First-principles data

ScYGe2 (Amm2) was studied in r2SCAN meta-GGA, where its K0 equals 90 GPa.